DFT results

TaVNb2Se10 (space group Pm) by DFT-PBEsol -> Ta–neighbour distance averaged over the 5 closest atoms 2.474 Å, V–neighbour distance averaged over the 5 closest atoms 2.363 Å